{"formula": "amorphous SiO2 surface with 4.1 OH groups per nm²", "case": "band of the bend of OH bonded to Si (mixed with the Si-O stretch of OH bonded to Si; motion of the slab's own bonds; one mode per cell) at the reacting site after the step O-H* + SiHCl3 → O-SiHCl2* + HCl, 1.5 nm² per periodic cell", "xc": "rev-vdW-DF2", "remark": "not checked against measurements; one small patch, and a learned potential made the glass; the product may have lower forms", "integrated IR absorption intensity per cell, polarised along the surface normal [km/mol]": 71}